At the r2SCAN level, SrPdGa [P63/mmc] shows a permittivity at 633 nm (ε1) of -10 and a permittivity at 633 nm (ε2) of 5.8.
At the r2SCAN level, La8Ga2Al [C2/m] shows a quadrupole coupling size (Al) of 6.00 MHz and a highest NQR line (Al) of 1.79 MHz.
According to r²SCAN+rVV10, BaSn2S3 [Pm] has a nearest neighbours (Sn–S) of 2.43 Å and a nearest neighbours (Ba–S) of 3.08 Å.
At the r2SCAN level, RhPt2 [I4/mmm] shows an elastic constant (C11) of 417 GPa, an elastic constant (C12) of 141 GPa, an elastic constant (C13) of 201 GPa, an elastic constant (C33) of 337 GPa, an elastic constant (C44) of 114 GPa and an elastic constant (C66) of 65.6 GPa.